Within transition-state theory on r²SCAN+rVV10, the reaction MoCl5 → MoCl4* + Cl* at a full inhibitor layer of 3-hexyne (bound by hexyne → C6H9* + ½ H2; 3.4 per nm²) on bare W(110) (1.48 nm² cell, gas at 10 Pa) (remark: not checked against measurements; each molecule is taken to wait as the bound ion; from a constrained structure, not a true saddle; the inhibitors move aside, over an unknown barrier; the top may be a constrained point on the way into the layer; with estimated vibrations) is found to have a lg(k_rev/s⁻¹), T = 400 °C of 10.2.